We ran r2SCAN on a Ca substitutional on Na in ordered K₀.₅Na₀.₅TaO₃ [Fm3̄m, cubic] (substitution level 1/4) and found that its computed widest gap near the Fermi level is 2.854 eV and its computed gap between filled and empty levels is 0.000 eV. We ran r2SCAN on the (100) facet of Sc₃Ir₂Cu [Cmmm, orthorhombic] (9.1 Å thick) and found that its mean distance to the nearest neighbour is 2.696 Å, its distance between the film's outermost nuclei is 7.232 Å and its shortest distance between two atoms is 2.651 Å. We ran r2SCAN on a Lu substitutional in α-tin [Fd3̄m, cubic] (12.5% Lu-doped) and found that its lattice constant a is 6.678 Å, its mean distance from the doped site to its 4 nearest neighbours is 2.965 Å and its change in volume per atom is 5.202 %. We ran PBEsol on a neutral Pd monovacancy (site 3 of 5) in ZrPd₁₄Au [P4/mmm, tetragonal] (supercell size: 32 atoms) and found that its density of states within about 0.4 eV of the Fermi level is 1.225 states/eV per atom. We ran PET-OMat-S (machine-learned potential) on a Cd substitutional on Ga in BaMnGa₂Ge [P2/m, monoclinic] (substitution level 1/12) and found that its substitution energy is 0.4 eV. When the (101) surface of Nb4NiP [P4/mcc] (7.7 Å film) is calculated with HSE06, the density of states within about 0.2 eV of the Fermi level is 0.692 states/eV per atom. When a Br substitutional on Te in NbMoSe₂Te₂ [P6̄m2, hexagonal] (substitution level 1/8) is calculated with LDA (remark: doubtful: the cells may differ in a second way, such as a distortion that only some of them made, so their differences needn't come from the stated change), the density of states within about 0.4 eV of the Fermi level is 0.403 states/eV per atom. We ran r2SCAN on a Pt substitutional on Au (site 1 of 3) in AuSnSb [R3, rhombohedral] (substitution level 1/12) and found that its substitution energy is -0.9 eV. When a Ge substitutional on Bi (site 2 of 4) in SrLa₂Bi₉ [P4/mmm, tetragonal] (substitution level 1/18) is calculated with optB86b-vdW (remark: doubtful: it includes the strain energy of another functional's geometry), the substitution energy is 0.4 eV. When the (010) facet of CrRh₂ [Cmcm, orthorhombic] (6.8 Å thick) is calculated with r2SCAN, the surface energy is 3.0 J/m2. When the (110) surface of Ca3Pd2Ag [P4/mmm] (10.0 Å film) is calculated with r²SCAN+SOC, the work function is 2.9 eV. We ran RS-DDH on an As substitutional on O (3-fold site) in YSeO₃F [P2₁/m, monoclinic] (8.33% As-doped) (remark: doubtful) and found that its computed widest gap near the Fermi level is 3.239 eV. We ran r2SCAN on V₈Ni [I4/mmm, tetragonal] and found that its computed band gap is 0.0 eV. When MnIr3Al2 [P-3m1] is calculated with PBEsol (remark: without LO-TO splitting), the highest zone-center phonon frequency is 333 cm-1. When neutral antisite Te on the Fe sublattice in FePTe [P2₁/c, monoclinic] (supercell size: 36 atoms) is calculated with r2SCAN, the computed widest gap near the Fermi level is 0.463 eV and the computed gap between filled and empty levels is 0.029 eV. We ran r2SCAN on Be2Zn3SSe4 [Cm] and found that its lattice constant a is 12.70 Å, its lattice constant b is 3.810 Å and its lattice constant c is 9.356 Å.